Task: estimate the DFT (r2SCAN) result for rhombohedral tristrontium dibismuthide (R-3c, no. 167).
Answer: mean electron mass 0.15 m_e

Task: estimate the DFT-PBEsol result for orthorhombic Be2CdSe3 (Fdd2, no. 43).
Answer: mean electron mass 0.19 m_e

Task: estimate the hybrid DFT (HSE06) result for monoclinic CdBe2S3 (Cc, no. 9).
Answer: mean electron mass 0.41 m_e

Task: estimate the EV93 result for monoclinic Cs2Rb2AgAuP2 (C2, no. 5).
Answer: mean electron mass 0.50 m_e

Q: What does DFT (r2SCAN) give for monoclinic Ba2Sr4N3H3 (C2/m, no. 12)?
A: The mean electron mass is 0.59 m_e.

Q: What does DFT-PBEsol give for monoclinic Zn2HgBiI3 (Pm, no. 6)?
A: The mean electron mass is 0.08 m_e.

Task: estimate the hybrid DFT (HSE06) result for rhombohedral caesium hexafluorobromate (R-3m, no. 166) (remark: doubtful).
Answer: mean electron mass 2.66 m_e

Q: What does SOGGA give for monoclinic FrAgSnCl4F2 (C2, no. 5)?
A: The mean electron mass is 0.72 m_e.